Calculated properties

reaction Rh(acac)(cod)(g) + 21/2 O3(g) → Rh(s) + 11 CO2(g) + 2 CO(g) + 19/2 H2O(g), acac: acetylacetonate, cod: 1,5-cyclooctadiene by CCSD(T) with measured sublimation enthalpies -> Δ$_{r}$H(298 K) -84.27 eV
cubic yttrium(III) oxide (Ia$\bar{3}$), N$_\text{O}$-Ge$_\text{Y}$ complex, charge -1, spin 1/2, on the Y site with 6 O at a mean 2.28 Å, about C1 symmetry, nucleus: Y with 5 O at 2.24 to 2.35 Å and 1 N at 2.30 Å, 3.64 Å from the atom with the most spin by hybrid DFT (HSE06) (remark: this charge is never the stable one; the isotropic part lacks core polarization) -> smallest-magnitude principal value of the ⁸⁹Y hyperfine tensor -13.9 MHz, ⁸⁹Y hyperfine A-tensor eigenvalue of second-largest magnitude -14.0 MHz, ⁸⁹Y hyperfine A-tensor eigenvalue of largest magnitude -17.1 MHz
bare Al(111) surface, ordered monolayer of the phosphonic acid C11H26NO3P (R-PO(OH)2 → RPO3H* + ½ H2, R = 11-aminoundecyl), surface density 4.15 molecules per nm², 2 in each cell by rev-vdW-DF2 (remark: this kind of calculation missed its lab check; such tilts were far too large) -> average tail tilt angle from the surface normal 45.5 deg
polar o-Hf$_{0.5}$Zr$_{0.5}$O$_{2}$ with 6.25% of the cations replaced by Tb and 1.56% of the O sites left vacant as compensation, zero stress, one Hf$_{15}$Zr$_{15}$Tb$_{2}$O$_{63}$ SQS supercell, coherent switching path through the t-phase by DFT (PBEsol) (remark: the same calculation in r2SCAN+rVV10 missed its lab check; real films switch at far lower fields) -> E$_{c}$ (intrinsic, max. path slope, forward) 10.4 MV/cm, theoretical intrinsic coercivity from the steepest slope of the polarization-reversal path, backward 7.9 MV/cm
bare Mo(110) surface, ordered monolayer of C6H6O (R-OH → RO* + ½ H2, R = phenyl), surface density 4.77 molecules per nm², 2 in each cell by optB88-vdW on rev-vdW-DF2 geometries (remark: not checked against measurements; noisy by about 0.05 eV) -> work function of the bare surface 4.85 eV
wet-etch step in which aqueous HF$_{2}$⁻ breaks the Ge-O bond of the GeO$_{2}$ cluster model Ge(OH)F$_{2}$-OGe(OH)$_{3}$, 3 additional explicit water molecules, 1 M etchant, associative mechanism by r²SCAN-D4/SMD//B3LYP-D4 (remark: this method missed its lab check) -> Gibbs energy of the fourth transition state relative to the separated reactants, Ge-F forms and H transfer, 25 °C -32.9 kJ mol⁻¹, free energy ΔG of the fourth reaction intermediate referenced to infinitely separated reactants (adduct, 25 °C) -69.8 kJ mol⁻¹, relative Gibbs energy of TS5 (H transfer, 25 °C, separated reactants = 0) -58.2 kJ mol⁻¹, G$_{rel}$ of the 5th intermediate (adduct, T = 25 °C, referenced to separated reactants) -63.2 kJ mol⁻¹, Gibbs energy ΔG of transition state 6 (germanium–oxygen bond cleavage) at 25 °C referenced to the reactants at infinite separation -39.5 kJ mol⁻¹
HfF$_{4}$ (100), ligand transfer F* + AlCl2(CH3) → Cl* + AlFCl(CH3), which hands Cl to a top Hf atom (originally bonded to 6 F), lateral cell area of 1.52 nm² by HSE06-D3(BJ)//r²SCAN+rVV10 (remark: r2SCAN+rVV10 missed its lab check on barriers) -> E$_{a}$ from the initial state of the path 0.09 eV, ΔE$_{TS}$ (relative to the separated reactants) -1.38 eV, backward barrier from the adsorbed product state 0.47 eV, overall activation barrier including product desorption (maximum energy increase from any state to a subsequent one) 1.83 eV
HfO$_{2}$ on Si(110) with an interfacial SiO$_{2}$ layer, O vacancy (charge +2; 2.9 Å into the amorphous HfO2 from the SiO2/HfO2 interface nearest the channel's upper face; nearest its centre are O at 0.2 Å, Hf at 2.2 Å and Hf at 2.2 Å) in a stack by PBEsol on HSE06 geometries (remark: atoms' shifts narrowly missed their lab check; one small model of the interface; atoms move off their sites; the defect has rebonded away from its first site) -> defect-induced initial-state O 1s core-level shift for one atom 0.2 Å from the defect center 0.90 eV, defect-induced ΔE$_{B}$(Hf 4f) (initial state, one atom 2.2 Å from the defect center, lower of 2 distinct values there) 0.34 eV, initial-state ΔBE(Hf 4f) due to the defect (single atom, higher ΔBE of 2 site types 2.2 Å from defect center) 0.62 eV, defect-induced ΔE$_{B}$(Hf 4f) (initial state, one atom 2.3 Å from the defect center, lower of 2 distinct values there) 0.07 eV, initial-state ΔBE(Hf 4f) due to the defect (single atom, higher ΔBE of 2 site types 2.3 Å from defect center) 0.21 eV, defect-induced ΔE$_{B}$(O 1s) (initial state, one atom 2.6 Å from the defect center, lower of 2 distinct values there) 0.25 eV
out-diffusion of boron at the (10$\bar{1}$0) face of ruthenium, initial state: most stable subsurface site down to 2.15 Å, final state: most stable surface site, 1.4 B atoms nm⁻² by RPBE on rescaled rev-vdW-DF2 geometries (remark: not checked against measurements; a host atom moved far off its site) -> overall classical barrier height (ZPE excluded) 0.80 eV
clean w-ZnO(10$\bar{1}$0), reaction ZnEt2 → ZnEt* + Et* (dissociative adsorption), 1.34 nm² slab cell by rev-vdW-DF2//r²SCAN+rVV10 (remark: not checked against measurements) -> adsorption energy before reaction, E(adsorbed) − E(separated) -1.35 eV, reaction energy ΔE, separated reactants → product -1.39 eV, reaction energy at the most stable site found, from separated reactants to product -1.48 eV
cubic gallium(III) antimonide (GaSb) (F$\bar{4}$3m), Ge substituting for Sb at the Ga core of a 30° Shockley partial, Burgers vector 1/6⟨112⟩, line along ⟨110⟩, glide plane (111), core structure: glide set, with its core atoms paired along the line, one defect per 17.3 Å of line by DFT (r2SCAN) (remark: this method missed its lab check in Si; includes the potential of a charged line, which depends on the cell) -> segregation energy to the dislocation with E$_{F}$ at VBM + 0.09 eV, sign chosen so that positive means attraction -0.04 eV, segregation energy to the dislocation with E$_{F}$ at VBM + 0.36 eV, sign chosen so that positive means attraction -0.04 eV
amorphous multicomponent oxide with In, Ga and Zn cations in a mole ratio of 3:1:2, Ga atom (bonded to 4 O; 3.15 Å from the defect) at an O vacancy (charge +2; the missing O was bonded to 2 In and 1 Zn; nearest metals Zn at 2.2 Å, In at 2.6 Å, In at 2.6 Å, Zn at 2.9 Å and In at 3.1 Å) by DFT (r2SCAN) (remark: not checked against measurements; a learned potential made the glass; without the cell's charged background, about 0.2 eV higher per unit of positive charge; with the core hole its sign may differ) -> initial-state Ga 1s core-level binding energy shift relative to the Ga average in the defect-free film 0.08 eV, Ga 1s binding energy shift in the initial-state approximation, relative to the same atom without the defect 0.09 eV
clean Co(0001) surface, C atom (bonded to N and 2 C) of intact adsorbed benzotriazole, surface concentration Γ = 1.19 nm⁻² by RPBE ΔSCF on r²SCAN+rVV10 geometries (remark: its lab check passed, but had no case like this) -> C 1s binding energy (referenced to the Fermi level, calibrated to one measured line) 285.77 eV
a Si dangling bond (backed by two Si and one Ge) near the interface of HfO2/SiO2 on Si0.75Ge0.25(001) strained to Si, 0.4 Å into the Si0.75Ge0.25 from interface 1, the upper (001) face of Si0.75Ge0.25 against SiO2, total charge 0, reaction: Si• + H2 → Si-H + H by HISS (remark: one path at one site in one model; the same calculation in HSE06 missed its lab check) -> reaction energy from isolated reactants to isolated products 1.00 eV
single Cu atom adsorbed on Ag(111) at a biaxial strain of −1.5% by transition-state theory on r²SCAN+rVV10 (remark: not checked against measurements; only a scale, as the barrier is under 3 kT) -> hopping rate per path in the easiest direction at 25 °C 1.1e+11 s⁻¹, hopping rate per path in the easiest direction at 100 °C 1.9e+11 s⁻¹, hopping rate per path in the easiest direction at 250 °C 3.8e+11 s⁻¹, hopping rate per path in the easiest direction at 400 °C 5.5e+11 s⁻¹
diffusion of subsurface O toward the Al/Co-terminated CoAl(110) surface, O overlayer of areal density 4.4 nm⁻² (3 atoms per cell), most weakly held atom rising from its optimal site 2.15 to 4.3 Å beneath the surface to its optimal site no more than 2.15 Å beneath it, remainder left adsorbed by rev-vdW-DF2 (remark: not checked against measurements; magnetic, but relaxed without spin; not the effective barrier, as the route passes a lower minimum that would trap the atom) -> energy of the saddle point relative to the starting site, without zero-point energy 0.09 eV
elemental silicon (Si), Se$_\text{Si}$-Pt$_\text{Si}$ complex, charge 0, spin 1, about C3v symmetry, nucleus: Si with 1 Pt at 2.32 Å and 3 Si at 2.34 to 2.36 Å, 2.32 Å from the atom with the most spin, mean of 3 alike by PBEsol on HSE06 geometries (remark: the ground state is unsure; a mean over unlike nuclei or directions; not a gapped ground state in this method; sensitive to the k-mesh) -> N↑ − N↓ in the atom's Voronoi cell 0.088 electrons
Pca2_1 ZrO$_{2}$ (101) slab in vacuum (4 cation layers), polar axis along c, 1×2 supercell, 1 O²⁻ transferred from the negative to the positive surface per 74 Å² by HSE06 on r²SCAN+rVV10 geometries (remark: not checked against measurements; the bare film is only metastable; it may have no barrier to the lower form; only metastable) -> (E − E$_{bare}$)/N for N charge pairs placed on the film's surfaces -0.314 eV, ionization potential change ΔI compared with the bare slab (bulk valence band top to vacuum level, both faces averaged) 0.54 eV
Ta4N5 (I4/m), interstitial Mo by DFT (r2SCAN) (remark: not checked against measurements) -> heat of solution of Mo from bulk molybdenum 2.03 eV
amorphous In-Ga-Zn oxide (In:Ga:Zn = 5:1:3), O atom (bonded to 2 In and 2 Zn; 3.56 Å from the defect) at interstitial H (charge -1; as a hydroxyl; nearest metals Zn at 2.4 Å, Zn at 2.5 Å, In at 2.7 Å, In at 3.0 Å and Zn at 3.1 Å) by DFT (r2SCAN) (remark: not checked against measurements; a learned potential made the glass; it may ionize in a larger cell; metals trap two of the electrons, and in HSE06 such forms are almost never as stable as charge +1; without the cell's charged background, about 0.2 eV higher per unit of positive charge; with the core hole its sign may differ) -> initial-state O 1s core-level binding energy shift relative to the O average in the defect-free film -0.01 eV, O 1s binding energy shift in the initial-state approximation, relative to the same atom without the defect -0.29 eV
non-crystalline In-Ga oxide of metal composition In:Ga = 3:1, O atom (bonded to 4 Ga at 1.88 to 2.28 Å), quenched structure 6, no defects by r²SCAN with semicore states (remark: such values missed their lab check; a learned potential made the glass) -> ¹⁷O C_Q 1.29 MHz
β-Si$_{3}$N$_{4}$(0001) facet functionalized with F at 6.0/nm² and NH at 6.0/nm², ligand transfer F* + SiHCl(CH3)2 → Cl* + SiHF(CH3)2, which hands Cl to a top Si atom (originally bonded to 3 N and 1 F), lateral cell area of 1.50 nm² by RPBE//r²SCAN+rVV10 (remark: not checked against measurements) -> E$_{ads}$ of the reactant prior to reaction (more negative = stronger binding) 0.32 eV, overall reaction energy, separated reactants to separated products 0.37 eV, E(adsorbed products) − E(separated reactants) 0.59 eV, E$_{des}$ of the gaseous product -0.23 eV
the gas-phase protolysis SnCl2 + CH3CH2OH → Sn(CH3CH2O)Cl + HCl by collision-limit rate theory on ωB97M-V//ωB97X-D3(BJ) (remark: this method missed its lab check on rates; no saddle was found, and the real rate may be far lower) -> upper bound on log10(reaction probability per collision) at 100 °C (high-pressure limit) -7.6, upper bound on log10(reaction probability per collision) at 200 °C (high-pressure limit) -6.3, upper bound on log10(reaction probability per collision) at 300 °C (high-pressure limit) -5.4, upper bound on log10(reaction probability per collision) at 400 °C (high-pressure limit) -4.8
amorphous multicomponent oxide with In, Ga and Zn cations in a mole ratio of 1:3:6, Ga atom (neighbours O at 1.82, 1.82 and 1.88 Å; H at 1.62 Å; nearest metal Zn at 2.85 Å; 1.62 Å from the defect) at an O vacancy holding one H (charge +1; as H on metal; the missing O was bonded to 1 Ga and 3 Zn; nearest metals Ga at 1.7 Å, Zn at 2.0 Å, Zn at 2.1 Å, Zn at 2.6 Å and Zn at 3.4 Å) by r²SCAN ΔSCF (remark: not checked against measurements; a learned potential made the glass; without the cell's charged background, about 0.2 eV higher per unit of positive charge) -> ΔE$_{B}$(Ga 2p) with respect to the pristine-film Ga average 0.06 eV